Crystal & Space group & System & Method & Remark & Result \\
\hline
Cu2SiTe4 & I-42m & - & DFT-LDA & doubtful: it includes the strain energy of another functional's geometry & enthalpy of formation 0.01 eV atom⁻¹ \\
Sn3TiS8 & P2/m, no. 10 & isolated sheet, 2-layer & TASK & - & EA 5.72 eV \\
Sc2PBi & P63/mmc & - & HSE06 hybrid DFT & - & D(E) averaged from about 0.4 eV below to about 0.4 eV above EF 0.282 states/eV per atom \\
CdBeSe2(100) surface & Pna2_1, no. 33 & film thickness 6.7 Å & HSE06 hybrid DFT & - & mean nearest-neighbour (NN) spacing 2.267 Å; slab thickness d between the centres of the outermost atoms 5.112 Å; smallest interatomic separation 2.110 Å \\
Fe2CaBa3O9 & P-3m1, no. 164 & aluminum substituting for iron, 1 in every 4 substituted & GGA-PBEsol & doubtful: the moment doesn't fit the electron count, so bands are partly filled on this k-mesh & total spin moment per cell 2.502 Bohr magnetons; largest atomic spin magnetic moment 2.160 Bohr magnetons \\
MoTaS4 & Pc, no. 7 & - & rVV10 & - & compression modulus 56 GPa \\
FeMoTi2 & P4/mmm, no. 123 & - & DFT-LDA & - & computed bandgap 0.00 eV \\
Mg4IrCu & P4/mmm & neutral Cu-on-Mg antisite (13-fold site), 24-atom cell, from the pure elements & r2SCAN+SOC & - & ΔEf 0.89 eV \\
Ag2Co3 & P3m1, no. 156 & - & HSE06 hybrid DFT & - & largest atomic spin magnetic moment 2.223 Bohr magnetons \\
LiO & P4_2/mnm, no. 136 & neutral missing lithium atom, supercell of 32 atoms, under lithium-rich conditions & r2SCAN meta-GGA & - & ΔEf 4.08 eV \\
1T-PdSe2 & P-3m1 & - & rVV10 & - & D(E) averaged from about 0.2 eV below to about 0.2 eV above EF 0.431 states/eV per atom; mean Fermi speed 5.280 10⁵ m/s \\
RuBa2O2Se2(010) surface & C2/m, no. 12 & film thickness 10.0 Å & r2SCAN meta-GGA & - & surface energy γ 0.71 J/m^2 \\
W2Nb2TaSi10(010) surface & Fmmm, no. 69 & film thickness 8.0 Å & GGA-PBEsol & - & D(E) averaged from about 0.2 eV below to about 0.2 eV above EF 0.554 states/eV per atom \\
ordered Ta0.5Nb1.5C & Pmc2_1, no. 26 & - & r2SCAN meta-GGA & - & V/N 14.0 Å3/atom \\
Pt2La2Ca(100) surface & P4/mbm, no. 127 & film thickness 11.9 Å & r2SCAN+SOC & doubtful: it includes the strain energy of another functional's geometry & surface energy γ 0.99 J/m^2 \\
BiLa2O2 & I4/mmm, no. 139 & niobium substituting for lanthanum, 1 in every 10 substituted & r2SCAN meta-GGA & - & a 4.055 Å; unit-cell edge length c 13.66 Å; doped-site bond distance d_avg, averaged over the 4 nearest neighbours 1.982 Å; relative variation of the volume per atom -5.047 % \\